gas-phase reaction WOI2 → WI2 + O by RPBE//PBE0-D3(BJ) (remark: not checked against measurements) => reaction enthalpy at 298 K 743.3 kJ/mol